{"compound": "MnAg5", "space_group": "Cmmm", "method": "HISS", "calculated band gap [eV]": 0.00}
{"compound": "In7PAs6", "space_group": "R3m, #160", "method": "r2SCAN+rVV10", "calculated band gap [eV]": 0.15}